DFT results

SiBr3CH3 adsorbed on Mo/Si-terminated tetragonal MoSi2(110); rev-vdW-DF2; adsorption-induced change in zero-point energy 0 eV; sum of net atomic Bader charges over the adsorbate -0.76 e; Δφ on adsorption at 1.25 nm² per adsorbate 0.00 eV; highest harmonic wavenumber of the adsorbate 3034 cm^-1
MoOBr3 adsorbed on Si-terminated Mo3Si(110); rev-vdW-DF2 (remark: some starts fell apart, so it may be short-lived); adsorption-induced change in zero-point energy 0.03 eV; sum of net atomic Bader charges over the adsorbate -1.93 e; Δφ on adsorption at 1.35 nm² per adsorbate 0.45 eV; highest harmonic wavenumber of the adsorbate 587 cm^-1
HI adsorbed on CoSi(100) exposing both Co and Si atoms; rev-vdW-DF2; adsorption-induced change in zero-point energy 0.04 eV; sum of net atomic Bader charges over the adsorbate 0.10 e; Δφ on adsorption at 1.17 nm² per adsorbate -0.42 eV; highest harmonic wavenumber of the adsorbate 2020 cm^-1
Al(CH3CH(CH2)CH3)2(CH2CHCH2) adsorbed on Al/Ni-terminated NiAl(110); rev-vdW-DF2 (remark: some starts fell apart, so it may be short-lived); adsorption-induced change in zero-point energy -0.02 eV; sum of net atomic Bader charges over the adsorbate -0.01 e; Δφ on adsorption at 1.64 nm² per adsorbate -0.44 eV; highest harmonic wavenumber of the adsorbate 3094 cm^-1
ZnF2(ads) on Ir(111); rev-vdW-DF2; adsorption-induced change in zero-point energy 0 eV; sum of net atomic Bader charges over the adsorbate -0.30 e; Δφ on adsorption at 1.03 nm² per adsorbate 1.12 eV; highest harmonic wavenumber of the adsorbate 618 cm^-1
atomic F adsorbed on Si-terminated C49-TiSi2(021) (axes a < c < b); rev-vdW-DF2; adsorption-induced change in zero-point energy 0.05 eV; sum of net atomic Bader charges over the adsorbate -0.86 e; Δφ on adsorption at 1.36 nm² per adsorbate -0.02 eV; highest harmonic wavenumber of the adsorbate 489 cm^-1
C2H4 adsorbed on Co/Si-terminated CoSi2(110); rev-vdW-DF2; adsorption-induced change in zero-point energy 0.06 eV; sum of net atomic Bader charges over the adsorbate -1.17 e; Δφ on adsorption at 1.21 nm² per adsorbate -0.28 eV; highest harmonic wavenumber of the adsorbate 2976 cm^-1
chd adsorbed on Si-terminated tetragonal WSi2(112), chd: 1,3-cyclohexadiene; rev-vdW-DF2; adsorption-induced change in zero-point energy 0.05 eV; sum of net atomic Bader charges over the adsorbate -1.07 e; Δφ on adsorption at 1.24 nm² per adsorbate -0.46 eV; highest harmonic wavenumber of the adsorbate 3075 cm^-1
MoO2(acac)2 adsorbed on Mo(111), acac: acetylacetonate; rev-vdW-DF2 (remark: some starts fell apart, so it may be short-lived); adsorption-induced change in zero-point energy -0.16 eV; sum of net atomic Bader charges over the adsorbate -3.08 e; Δφ on adsorption at 1.55 nm² per adsorbate -0.82 eV; highest harmonic wavenumber of the adsorbate 3103 cm^-1
SiF3CH3 on Si-terminated NiSi2(111); rev-vdW-DF2; adsorption-induced change in zero-point energy 0.01 eV; sum of net atomic Bader charges over the adsorbate -0.05 e; Δφ on adsorption at 1.15 nm² per adsorbate 0.05 eV; highest harmonic wavenumber of the adsorbate 3037 cm^-1
C2H2(ads) on Ru(10-15); rev-vdW-DF2; adsorption-induced change in zero-point energy 0 eV; sum of net atomic Bader charges over the adsorbate -0.70 e; Δφ on adsorption at 1.35 nm² per adsorbate -0.16 eV; highest harmonic wavenumber of the adsorbate 2935 cm^-1
cyclic CH2CH2CH2CH2CH2CH2 adsorbed on the Co(0001) surface; rev-vdW-DF2; adsorption-induced change in zero-point energy -0.06 eV; sum of net atomic Bader charges over the adsorbate -0.02 e; Δφ on adsorption at 0.85 nm² per adsorbate -0.78 eV; highest harmonic wavenumber of the adsorbate 2960 cm^-1
O2(ads) on IrSi(011) (b < a < c setting) with outermost Si layer; rev-vdW-DF2 (remark: some starts fell apart, so it may be short-lived); adsorption-induced change in zero-point energy 0.04 eV; sum of net atomic Bader charges over the adsorbate -1.61 e; Δφ on adsorption at 1.57 nm² per adsorbate 0.46 eV; highest harmonic wavenumber of the adsorbate 581 cm^-1
N2 adsorbed at the Ni-terminated (100) face of δ-Ni2Si, with axes b < a < c; rev-vdW-DF2; adsorption-induced change in zero-point energy 0.06 eV; sum of net atomic Bader charges over the adsorbate -0.20 e; Δφ on adsorption at 1.05 nm² per adsorbate 0.09 eV; highest harmonic wavenumber of the adsorbate 2186 cm^-1
SiO adsorbed on NiSi(111) exposing both Ni and Si atoms; rev-vdW-DF2; adsorption-induced change in zero-point energy 0.07 eV; sum of net atomic Bader charges over the adsorbate -0.81 e; Δφ on adsorption at 1.16 nm² per adsorbate 0.10 eV; highest harmonic wavenumber of the adsorbate 740 cm^-1
CH3Cl on Al-terminated Al3Ti(110); rev-vdW-DF2; adsorption-induced change in zero-point energy 0.02 eV; sum of net atomic Bader charges over the adsorbate -0.06 e; Δφ on adsorption at 1.4 nm² per adsorbate -0.39 eV; highest harmonic wavenumber of the adsorbate 3090 cm^-1
N2O(ads) on Ni(111); rev-vdW-DF2; adsorption-induced change in zero-point energy -0.03 eV; sum of net atomic Bader charges over the adsorbate -1.04 e; Δφ on adsorption at 0.85 nm² per adsorbate 0.43 eV; highest harmonic wavenumber of the adsorbate 1003 cm^-1
Rh(EtCp)(cod) adsorbed on Rh(111), cod: 1,5-cyclooctadiene; rev-vdW-DF2; adsorption-induced change in zero-point energy -0.07 eV; sum of net atomic Bader charges over the adsorbate 0.24 e; Δφ on adsorption at 1.57 nm² per adsorbate -1.58 eV; highest harmonic wavenumber of the adsorbate 3127 cm^-1
Al(CH3CH(CH2)CH3)2I on Al/Sc-terminated Al3Sc(111); rev-vdW-DF2 (remark: an adsorbate has partly split; some starts fell apart, so it may be short-lived); adsorption-induced change in zero-point energy -0.02 eV; sum of net atomic Bader charges over the adsorbate -0.72 e; Δφ on adsorption at 2.03 nm² per adsorbate -0.21 eV; highest harmonic wavenumber of the adsorbate 3007 cm^-1
Al(N(CH3)2)2Cl adsorbed on Al-terminated θ-CuAl2(001); rev-vdW-DF2; adsorption-induced change in zero-point energy 0.06 eV; Δφ on adsorption at 1.46 nm² per adsorbate -0.21 eV; highest harmonic wavenumber of the adsorbate 3027 cm^-1
cyclic CH2CH2CH2CHCH adsorbed on the Cu(111) surface; rev-vdW-DF2; adsorption-induced change in zero-point energy 0 eV; sum of net atomic Bader charges over the adsorbate 0.02 e; Δφ on adsorption at 0.9 nm² per adsorbate -0.97 eV; highest harmonic wavenumber of the adsorbate 3065 cm^-1